First-principles data

According to r2SCAN+rVV10, the removal of one surface atom as Ru(g) on Ru(0001) + 5.3 I/nm² (adsorbed on the bare surface) (0.76 nm² cell) (remark: not checked against measurements; an upper bound) has a ΔE_rem (minimum over sites found, any ligands supplied by the surface) of 8.33 eV. According to rev-vdW-DF2//r2SCAN+rVV10, the removal of one surface atom as In(g) on (110)-oriented In0.5Ga0.5As with a clean surface (1.46 nm² cell) (remark: not checked against measurements; an upper bound; the alloy is an ordered stand-in) has a ΔE_rem (minimum over sites found, any ligands supplied by the surface) of 3.91 eV. At the HSE06//r2SCAN+rVV10 level, the removal of one surface atom as AlF3(g) on surface obtained from clean α-Al2O3(0001) by exchanging 7.3 O/nm² for 2 F apiece (1.37 nm² cell) (remark: not checked against measurements; a rebuilt layer, which a real surface needn't reach; an upper bound) shows a ΔE_rem (minimum over sites found, any ligands supplied by the surface) of 2.29 eV. At the r2SCAN+rVV10 level, the removal of one surface atom as GaBr3(g) on initially bare GaN(10-10), after replacing 2.0 N per nm² by 3 Br each (0.99 nm² cell) (remark: not checked against measurements; an upper bound) shows a ΔE_rem (minimum over sites found, any ligands supplied by the surface) of 4.81 eV. At the rev-vdW-DF2//r2SCAN+rVV10 level, the removal of one surface atom as SiBr4(g) on 4H-SiC(000-1), with one H on each top C atom, after replacing 9.2 H per nm² by Br (0.98 nm² cell) (remark: not checked against measurements; a rebuilt layer, which a real surface needn't reach; an upper bound; its electronic state is in doubt; on the hexagonally stacked one of this polytype's two terraces) shows a ΔE_rem (minimum over sites found, any ligands supplied by the surface) of 4.10 eV. At the rev-vdW-DF2//r2SCAN+rVV10 level, the removal of one surface atom as RhBr3(g) on Rh(111) + 5.4 Br/nm² (adsorbed on the bare surface) (0.75 nm² cell) (remark: not checked against measurements; an upper bound; r2SCAN+rVV10's magnetism here may be an artefact) shows a ΔE_rem (minimum over sites found, any ligands supplied by the surface) of 8.06 eV. At the RPBE//r2SCAN+rVV10 level, the removal of one surface atom as NO(g) on initially bare ZrN(100) with 4.8 × 10¹⁴ N cm⁻² replaced by O (0.84 nm² cell) (remark: not checked against measurements; an upper bound) shows a ΔE_rem (minimum over sites found, any ligands supplied by the surface) of 9.26 eV. According to rev-vdW-DF2//r2SCAN+rVV10, the removal of one surface atom as ZrF4(g) on F-modified m-ZrO2(001) with 7.5 nm⁻² bridge-bonded F, after 2:1 F-for-O substitution of 2.8 O nm⁻² (1.07 nm² cell) (remark: not checked against measurements; a rebuilt layer, which a real surface needn't reach; an upper bound) has a ΔE_rem (minimum over sites found, any ligands supplied by the surface) of 3.83 eV.